Calculated properties

r²SCAN run on CaO [Fm-3m], in tension along [111], other stresses relaxed (remark: not checked against measurements; approximate; only a few wavevectors were tested) finished: critical true stress σc (phonon instability occurs first) = 34.8 GPa, tensile engineering strain at first instability = 17.5 %
r²SCAN run on Ru [Fm-3m], in tension along [221], other stresses relaxed (remark: not checked against measurements; approximate; only a few wavevectors were tested) finished: critical true stress σc (phonon instability occurs first) = 20.9 GPa, tensile engineering strain at first instability = 4.4 %
r²SCAN run on Pd₂Si [P-62m], Fe2P-type structure, in tension along [0001], other stresses relaxed (remark: not checked against measurements; approximate; only a few wavevectors were tested) finished: critical true stress σc (phonon instability occurs first) = 10.1 GPa, tensile engineering strain at first instability = 12.1 %
PBEsol run on CoFe [Pm-3m], in tension along [111], other stresses relaxed (remark: not checked against measurements; approximate; only a few wavevectors were tested) finished: critical true stress σc (phonon instability occurs first) = 29.6 GPa, tensile engineering strain at first instability = 19.4 %
r²SCAN run on Al₃Sc [Pm-3m], L12 structure, in tension along [211], other stresses relaxed (remark: not checked against measurements; approximate; only a few wavevectors were tested) finished: critical true stress σc (phonon instability occurs first) = 13.9 GPa, tensile engineering strain at first instability = 15.3 %
r²SCAN run on TiN [Fm-3m], in shear on (111) along [11-2], other stresses relaxed (remark: not checked against measurements; approximate; only a few wavevectors were tested) finished: critical true stress σc (phonon instability occurs first) = 32.3 GPa, engineering shear strain at the onset of instability = 16.3 %
r²SCAN run on CoSi2 [Fm-3m], fluorite-type structure, in shear on (110) along [001], other stresses relaxed (remark: not checked against measurements; approximate; only a few wavevectors were tested) finished: critical true stress σc (phonon instability occurs first) = 8.67 GPa, engineering shear strain at the onset of instability = 11.2 %